First-principles data

RuW2N3 (R32)
functional: SCAN
remark: doubtful: it includes the strain energy of another functional's geometry
formation energy: 0.10 eV per atom

Ti6Rh2Mn3Co (I4mm)
functional: DFT-PBEsol
formation energy: -0.55 eV per atom